Computed values

Within DFT-PBEsol, Pd substituting for W in tetragonal WO3 in P4/ncc (1 in 8) (remark: doubtful: the cell isn't fully relaxed) is found to have a ΔE$_{sub}$ of 10.89 eV.
Within r²SCAN+rVV10, Mg substituting for Ta in TaS2 in R-3m (1 in 8) is found to have a ΔE$_{sub}$ of 0.26 eV.
Within vdW-DF-cx, a P atom occupying a Se lattice site (PSe) in ordered Mg$_{0.25}$Cd$_{0.75}$Se in P$\bar{4}$3m (1/16 substitution) (remark: doubtful: it includes the strain energy of another functional's geometry) is found to have a ΔE$_{sub}$ of 2.29 eV.
A vanadium atom occupying a Zr lattice site in MgZrNb$_2$O$_8$ in P2 (1/4 substitution) was studied in optPBE-vdW (remark: doubtful: it includes the strain energy of another functional's geometry), where its ΔE$_{sub}$ equals 3.83 eV.
Cd_Na in RuNa2F6 in P-31m (site fraction 1/6) was studied in BEEF-vdW (remark: doubtful: it includes the strain energy of another functional's geometry), where its ΔE$_{sub}$ equals 1.90 eV.
Within DFT-r2SCAN, a Ge atom occupying a Sn lattice site (GeSn) in Ag$_2$FeSnS$_4$ in Fmm2 (1/4 substitution) (remark: doubtful: it includes the strain energy of another functional's geometry) is found to have a ΔE$_{sub}$ of 0.19 eV.
Within DFT-r2SCAN, a C atom occupying a B lattice site (CB) (site 4 of 4) in TiNb$_3$B$_4$ in Pmm2 (1/16 substitution) is found to have a ΔE$_{sub}$ of 0.88 eV.
A Ba atom occupying a Sr lattice site (BaSr) in Sr$_2$Rh$_3$Sn in R$\bar{3}$m (1/8 substitution) was studied in DFT-HSE06, where its ΔE$_{sub}$ equals 0.16 eV.